Calculated properties

Formula  System  Theory  Remark  Result
asymmetric coincidence boundary in fcc Rh (Σ27, 35.4°, (1 -4 1)∥(-11 -4 5)) with an C interstitial  site ranked 16 of 129 by stability with a machine-learned interatomic potential (1 = most stable), 1.09 solute atoms/nm²  PBEsol  not checked against measurements  segregation energy E_seg, referenced to the lowest-energy site in bulk Rh (negative means segregation is favorable) -0.64 eV
the reaction CH3C(C)CHC(CH2)CH3* + O* → CH3C(C)CHC(CH)CH3* + OH* on Ru(0001)  -  r2SCAN+rVV10//rev-vdW-DF2  the same calculation in rev-vdW-DF2 missed its lab check  E_a relative to separately adsorbed reactants 1.59 eV